First-principles data

At the transition-state theory on HSE06-D3(BJ)//r2SCAN+rVV10 level, the reaction N-MoF5* + NH3 → N-MoF4(NH2)* + HF (co-reactant's ligand exchange; following N-H* + MoF6 → N-MoF5* + HF; the grafted Mo is bonded to one N of the surface; one surface proton has also moved) on β-Si3N4(0001) with 6.0 NH2 and 6.0 NH per nm² (1.50 nm² cell) (remark: r2SCAN+rVV10 missed its lab check on barriers; the products lie above the transition state; the saddle may be that of another motion) shows a decadic logarithm of the rate per available site in 1/s, from the gas phase over the barrier, at 1 Torr and 100 °C of -2.9, a decadic logarithm of the rate per available site in 1/s, from the gas phase over the barrier, at 1 Torr and 200 °C of -2.2, a decadic logarithm of the rate per available site in 1/s, from the gas phase over the barrier, at 1 Torr and 300 °C of -1.7, a decadic logarithm of the rate per available site in 1/s, from the gas phase over the barrier, at 1 Torr and 400 °C of -1.3, a log10 of the rate coefficient in s⁻¹ for crossing the barrier out of the adsorbed state at 100 °C of 1.6 and a log10 of the rate coefficient in s⁻¹ for crossing the barrier out of the adsorbed state at 200 °C of 3.5.
According to transition-state theory on RPBE//r2SCAN+rVV10, the reaction GeH4(g) + H* → GeH3* + H2(g) (exchange with a surface group; the molecule's Ge atom gives one of its own H atoms to the leaving group, and takes the surface's) at a surface Si atom on H-covered Si(001)-2×1, strained by +1.5% in its plane (2.44 nm² cell) (remark: not checked against measurements; a lower path may exist) has a decadic logarithm of the rate per available site in 1/s, from the gas phase over the barrier, at 1 Torr and 400 °C of -10.8, a decadic logarithm of the rate per available site in 1/s, from the gas phase over the barrier, at 1 Torr and 600 °C of -7.1, a decadic logarithm of the rate per available site in 1/s, from the gas phase over the barrier, at 1 Torr and 800 °C of -4.7 and a decadic logarithm of the rate per available site in 1/s, from the gas phase over the barrier, at 1 Torr and 1000 °C of -3.1.
At the transition-state theory on ωB97M-V//r2SCAN+rVV10 level, the reaction SiCl2(g) + H* → SiHCl2* (insertion in a surface bond) at a surface Si atom on H-covered Si(001)-2×1, with one Ge atom just under the site (2.36 nm² cell) (remark: not checked against measurements) shows a decadic logarithm of the rate per available site in 1/s, from the gas phase over the barrier, at 1 Torr and 400 °C of -1.2, a decadic logarithm of the rate per available site in 1/s, from the gas phase over the barrier, at 1 Torr and 600 °C of -0.6, a decadic logarithm of the rate per available site in 1/s, from the gas phase over the barrier, at 1 Torr and 800 °C of -0.1, a decadic logarithm of the rate per available site in 1/s, from the gas phase over the barrier, at 1 Torr and 1000 °C of 0.2, a log10 of the rate coefficient in s⁻¹ for crossing the barrier out of the adsorbed state at 400 °C of 6.2 and a log10 of the rate coefficient in s⁻¹ for crossing the barrier out of the adsorbed state at 600 °C of 7.6.
According to transition-state theory on r2SCAN+rVV10, the reaction O-SiH3* + H2O → O-SiH2(OH)* + H2 (co-reactant's ligand exchange; following O-H* + SiH3(NiPr2) → O-SiH3* + HNiPr2; the grafted Si is bonded to one O of the surface) on amorphous SiO2 with 4.1 OH per nm² (1.45 nm² cell) (remark: this method missed its lab check on barriers; one patch of a glass that a learned potential made) has a decadic logarithm of the rate per available site in 1/s, from the gas phase over the barrier, at 1 Torr and 100 °C of -5.0, a decadic logarithm of the rate per available site in 1/s, from the gas phase over the barrier, at 1 Torr and 200 °C of -4.1, a decadic logarithm of the rate per available site in 1/s, from the gas phase over the barrier, at 1 Torr and 300 °C of -3.4, a decadic logarithm of the rate per available site in 1/s, from the gas phase over the barrier, at 1 Torr and 400 °C of -3.0, a log10 of the rate coefficient in s⁻¹ for crossing the barrier out of the adsorbed state at 100 °C of -2.9 and a log10 of the rate coefficient in s⁻¹ for crossing the barrier out of the adsorbed state at 200 °C of -0.2.
According to transition-state theory on rev-vdW-DF2//r2SCAN+rVV10, the reaction GeH4(g) → GeH3* + H* (dissociative adsorption; GeH3 goes to the Ga atom and H to the N atom) at two bonded surface atoms (bare Ga and bare N) on clean GaN(11-20) (1.14 nm² cell) (remark: r2SCAN+rVV10 missed its lab check on barriers) has a decadic logarithm of the rate of passage over the barrier (s⁻¹ per empty site) starting from gas at 1 Torr and 700 °C of 1.9, a decadic logarithm of the rate of passage over the barrier (s⁻¹ per empty site) starting from gas at 1 Torr and 900 °C of 2.2, a decadic logarithm of the rate of passage over the barrier (s⁻¹ per empty site) starting from gas at 1 Torr and 1100 °C of 2.4, a common logarithm of the rate coefficient in s⁻¹ for reaction from the adsorbed state at T = 700 °C of 9.6, a common logarithm of the rate coefficient in s⁻¹ for reaction from the adsorbed state at T = 900 °C of 10.1 and a common logarithm of the rate coefficient in s⁻¹ for reaction from the adsorbed state at T = 1100 °C of 10.5.
At the transition-state theory on rev-vdW-DF2//r2SCAN+rVV10 level, the reaction GeH4(g) → GeH3* + H* (dissociative adsorption) at the two atoms of one dimer (bare Si and bare Si) on clean Si(001)-(2×1) surface with one C substituted just below the reaction site (periodic surface cell, 2.36 nm²) (remark: r2SCAN+rVV10 missed its lab check on barriers; a barrierless path may exist) shows a decadic logarithm of the rate per available site in 1/s, from the gas phase over the barrier, at 1 Torr and 400 °C of 3.3, a decadic logarithm of the rate per available site in 1/s, from the gas phase over the barrier, at 1 Torr and 600 °C of 3.3, a decadic logarithm of the rate per available site in 1/s, from the gas phase over the barrier, at 1 Torr and 800 °C of 3.3, a decadic logarithm of the rate per available site in 1/s, from the gas phase over the barrier, at 1 Torr and 1000 °C of 3.4, a log10 of the rate coefficient in s⁻¹ for crossing the barrier out of the adsorbed state at 400 °C of 9.8 and a log10 of the rate coefficient in s⁻¹ for crossing the barrier out of the adsorbed state at 600 °C of 10.3.
At the transition-state theory on rev-vdW-DF2//r2SCAN+rVV10 level, the reaction SiH2Cl2(g) + H* → SiH2Cl* + HCl(g) (exchange with a surface group; the two bonds swap partners) at a surface Ge atom on hydrogen-covered germanium (111) surface (periodic surface cell, 1.25 nm²) (remark: not checked against measurements) shows a decadic logarithm of the rate per available site in 1/s, from the gas phase over the barrier, at 1 Torr and 300 °C of -12.2, a decadic logarithm of the rate per available site in 1/s, from the gas phase over the barrier, at 1 Torr and 400 °C of -10.0, a decadic logarithm of the rate per available site in 1/s, from the gas phase over the barrier, at 1 Torr and 500 °C of -8.4, a log10 of the rate coefficient in s⁻¹ for crossing the barrier out of the adsorbed state at 300 °C of -2.8 and a log10 of the rate coefficient in s⁻¹ for crossing the barrier out of the adsorbed state at 400 °C of -0.5.